DFT results

LaPd2Sb2 in P4/nmm, +0.5% biaxial strain in the (100) plane by r2SCAN meta-GGA -> density of states within about 0.2 eV of the Fermi level 0.356 states/eV per atom, energy relative to the unstrained cell 0.424 meV/atom, mean in-plane stress, positive in tension 0.481 GPa
tetragonal KAlF4 in I-4m2 by PBE+SOC -> mean electron effective mass 0.60 m_e